Simulation summary

Al2InN3 (Immm, No. 71) by PBE (remark: without LO-TO splitting) -> maximum zone-center phonon frequency (no LO-TO splitting) 646 1/cm
ordered GaTe0.5Se0.5, two-dimensional structure, +3% in-plane biaxial strain by PBEsol -> frequency of the lowest Γ-point optical mode (negative values denote imaginary frequencies) 47.70 1/cm